Computed values

P12O25 [P21/m] / r2SCAN+rVV10 / net magnetic moment μ: 0.00 μB per atom
Si2Sb2Te [P2_1/c, No. 14] / r2SCAN+rVV10 / E_form: 0.06 eV/atom